DFT results

[MACE-MPA-0 (machine-learned potential)] BaAg2SiSe2Te2 (Fmm2), Cl substituting for Se, 1 in 8: substitutional energy = -0.36 eV
[BEEF-vdW] Sc3GaAl2N6 (P3m1, no. 156), O on the N site (site 6 of 6), 1 in 18 (remark: doubtful: it includes the strain energy of another functional's geometry): substitutional energy = -1.17 eV